When a zinc-on-lithium substitution (Zn_Li) (site 2 of 3) in rhombohedral Li5HF4 in R-3m (1 out of 20) is calculated with PBEsol (remark: doubtful: the moment doesn't fit the electron count, so bands are partly filled on this k-mesh), the net spin moment of the cell is 0.875 μB and the largest spin moment on one atom is 0.073 μB. We ran DD-r2SCANH on a beryllium-on-aluminum substitution (Be_Al) (site 2 of 2) in monoclinic CaAl2O4 in P21/m (1 out of 8) (remark: doubtful) and found that its net spin moment of the cell is 1 μB. We ran r2SCAN on a neutral arsenic vacancy (V_As) (site 2 of 2) in tetragonal GaAl4P2As3 in I-4m2 (simulation box of 50 atoms) and found that its net spin moment of the cell is 1 μB and its largest spin moment on one atom is 0.069 μB. We ran PBEsol+U on a fluorine-on-sulfur substitution (F_S) (next to 3 Cr) in monoclinic SrCuCrS3 in P21/m (doped with 16.7% fluorine) and found that its net spin moment of the cell is 7 μB and its largest spin moment on one atom is 3.821 μB. We ran PBEsol on a neutral antimony antisite on the bromine site (Sb_Br) in trigonal CsSrSbBr6 in P312 (simulation box of 27 atoms) and found that its net spin moment of the cell is 1.999 μB and its largest spin moment on one atom is 0.657 μB. We ran r2SCAN+D3(BJ) on S substituting for N in C3N in Cmmm (6.25% S) and found that its net spin moment of the cell is 0.961 μB and its largest spin moment on one atom is 0.393 μB. We ran r2SCAN on a bromine-on-antimony substitution (Br_Sb) in zinc-blende AlSb (1 out of 16) and found that its net spin moment of the cell is 0.000 μB and its largest spin moment on one atom is 0.000 μB. We ran PBEsol on a neutral rubidium vacancy (V_Rb) in cubic CsRbHgTe in F-43m (simulation box of 32 atoms) and found that its net spin moment of the cell is 0.999 μB and its largest spin moment on one atom is 0.183 μB.